First-principles data

crystal & symmetry & theory & result \\
\hline
Sc5NCl8 & C2/m & hybrid DFT (HSE06) & magnitude of the largest Sc magnetic moment within atomic spheres 0.34 μ_B \\
HgSO4·3H2O & Cc & r2SCAN+rVV10 & DOS effective mass md* of the conduction band 0.65 m₀; effective density of states at the conduction band edge at 300 K 1.3e+19 cm^-3; ΔE to next CB 0.85 eV; effective mass of a hole (m*h) 3.6 m₀; mdh* 3.0 m₀; effective density of states in the valence band at 300 K 1.3e+20 cm^-3 \\
SrMg4In & Pmma & DFT (r2SCAN) & enthalpy of formation -0.15 eV atom⁻¹ \\
Zn11Yb3 & Immm & DFT (r2SCAN) & elastic tensor component C44 39.3 GPa; elastic tensor component C55 27.9 GPa; elastic tensor component C66 47.6 GPa \\
Cs5Rb3Cl8 & R-3m & r2SCAN+rVV10 & mh (∥ ab) 2.4 m₀; hole effective mass along c 2.5 m₀ \\
Pd5Se & C2/m & DFT (r2SCAN) & C_abs/V of a small sphere in water (400–700 nm) 17 μm²/μm³; C_abs/V of a small sphere in water (700–1350 nm) 4.1 μm²/μm³ \\
Gd2Te4SO14 & P-1 & DFT (r2SCAN) & average Bader volume of Gd 14.1 Å^3; average Bader volume of Te 18.7 Å^3; average Bader volume of S 3.5 Å^3; average Bader volume of O 14.5 Å^3 \\
Rh4InLiO8 & F-43m & DFT (r2SCAN) & effective mass of electrons 0.54 m₀ \\